Calculated properties

Task: estimate the r²SCAN + Landauer transport result for NiAl (CsCl structure) Σ3 (112)[1-10] STGB containing Ti substituted for Al (solute coverage of 2.49 nm⁻²) (remark: this method missed its lab check on pure metals' clean boundaries; may not be converged).
Answer: additional specific resistance due to the solute 0.267 fΩ m², specific resistance 0.558 fΩ m², mean reflection coefficient for electrons 36.9 % and conductance per area from the Landauer formula 0.6610 ×10¹⁵ S/m²

Q: What does LAK + Landauer transport give for Cl at the (11-22)[1-100] symmetric tilt grain boundary in hcp Ru (substitutional solute on the Ru site, 4.23 atoms nm⁻²) (remark: the same calculation in r2SCAN missed its lab check on pure metals' clean boundaries; may not be converged)?
A: The additional specific resistance due to the solute is 0.271 fΩ m², the specific resistance is 0.665 fΩ m², the mean reflection coefficient for electrons is 52.8 % and the conductance per area from the Landauer formula is 0.7940 ×10¹⁵ S/m².

Task: estimate the PBEsol + Landauer transport result for F at the [1-10]-tilt Σ3 (112) coherent twin boundary in body-centered cubic Mo (at interstitial sites, 8.22 atoms nm⁻² of solute) (remark: the same calculation in r2SCAN missed its lab check on pure metals' clean boundaries; the solute changed the boundary's structure).
Answer: additional specific resistance due to the solute 0.76 fΩ m², specific resistance 1.40 fΩ m², mean reflection coefficient for electrons 63.5 % and conductance per area from the Landauer formula 0.4528 ×10¹⁵ S/m²

Task: estimate the r²SCAN + Landauer transport result for substitutional Ti (on Si) at the (113) twin interface in Strukturbericht C54 TiSi2 (1.4 solutes/nm², a < b < c setting) (remark: this method missed its lab check on pure metals' clean boundaries; may not be converged).
Answer: additional specific resistance due to the solute 0.090 fΩ m², specific resistance 1.76 fΩ m², mean reflection coefficient for electrons 51.4 % and conductance per area from the Landauer formula 0.2921 ×10¹⁵ S/m²